Calculated properties

H6MnO6Ra2 (P2_1/c) | r2SCAN+U | hole effective mass along b: 9.5 m_0 | hole effective mass mh* at 8° from the (001) normal: 38 m_0 | effective hole mass along a direction 8° from the a axis: 47 m_0
Ba3MgO6Rh (R-3c) | r²SCAN | m* of holes parallel to the (001) plane: 5.3 m_0 | hole effective mass along c: 1.8 m_0
H2IN3Sr6 (P-3m1) | r²SCAN | m* of holes parallel to the (001) plane: 12 m_0
Cs2F3Rb (I4/mmm) | r²SCAN | m* of holes parallel to the (001) plane: 1.5 m_0 | hole effective mass along c: 42 m_0
AgCeFrS3 (Cmcm) | r2SCAN+rVV10 | a-axis hole effective mass: 1.1 m_0 | hole effective mass along c: 1.8 m_0 | hole effective mass along b: 1.9 m_0
PbMnPa2O8 (Cmmm) | r²SCAN | hole effective mass along c: 0.45 m_0 | hole effective mass along b: 0.79 m_0
VOF2 (P1) | r2SCAN+U | hole effective mass along b: 2.3 m_0
FeK2O6P2 (C2/m) | r2SCAN+U | hole effective mass along b: 9.0 m_0 | a-axis hole effective mass: 23 m_0
Ba2MoN5Nb (Cmc2_1) | r²SCAN | hole effective mass along c: 1.5 m_0 | a-axis hole effective mass: 2.0 m_0 | hole effective mass along b: 5.1 m_0
Lu5Y3O12 (I212121) | r²SCAN | a-axis hole effective mass: 3.8 m_0 | hole effective mass along c: 4.1 m_0 | hole effective mass along b: 5.7 m_0
Br8KNaNp2 (P-1) | r2SCAN+rVV10 | effective mass of holes at 6° to the c-axis: 2.1 m_0 | effective hole mass at 17 degrees from the direction perpendicular to the a–c plane: 12 m_0 | effective hole mass along a direction 15° from the a axis: 48 m_0
C5H8N12O5 (P-1) | r2SCAN+rVV10 | effective hole mass along a direction 3° from the a axis: 22 m_0